Simulation summary

At the r2SCAN level, filled Re3B-type V3PN shows a nearest neighbours (V–N) of 1.94 Å and a nearest neighbours (V–P) of 2.34 Å.

According to r2SCAN, Y6Ge3S14 [P3] has a nearest neighbours (Ge–S) of 2.20 Å and a nearest neighbours (Y–S) of 2.72 Å.

At the r2SCAN level, brownmillerite-type Ca2MnGaO5 [Ima2] shows a nearest neighbours (Ga–O) of 1.82 Å, a nearest neighbours (Mn–O) of 1.92 Å and a nearest neighbours (Ca–O) of 2.30 Å.

At the r2SCAN level, Zr6FeTe2 [P-62m] shows a nearest neighbours (Zr–Fe) of 2.62 Å and a nearest neighbours (Zr–Te) of 2.99 Å.